According to rev-vdW-DF2, WZrS₃Se in P3m1 (at 4 GPa) has a calculated band gap of 0.0 eV.
At the hybrid DFT (HSE06) level, Pd₃PtSe₄S₄ in P1̄ (remark: doubtful: the step to a band edge, which was taken from another method's bands, may not hold here) shows a calculated band gap of 0.6 eV.
At the DFT-PBEsol level, intermetallic Fe₄PtNi₃ in I4/mmm (fixed Fe₄CoNi₃ cell) shows a calculated band gap of 0.0 eV.
At the DFT-PBEsol level, Li₄Cu₂GeSb in P4̄m2 (under biaxial strain of +2.4% in the (100) plane) shows a calculated band gap of 0.0 eV.